DFT results

Within r2SCAN+rVV10, TlTe [#225] is found to have a compression modulus of 41 GPa.
Within rev-vdW-DF2, MoInS$_3$ [#149] is found to have an E$_{form}$ of -0.77 eV atom⁻¹.
Within r²SCAN, WSi$_2$ [#180] is found to have an E$_{form}$ of -0.27 eV atom⁻¹. In experiments on WSi2 (MoSi2-type, C11b, I4/mmm), the formation enthalpy is -92 kJ/mol, or -0.318 eV/atom (298 K).
Within r²SCAN, orthorhombic antiperovskite Ba$_3$GeO is found to have a density of 5.36 g/cm³, an E$_{compound}$ − E$_{competing}$ phases of -29 meV atom⁻¹ and a cohesive energy of the solid of 4.08 eV atom⁻¹.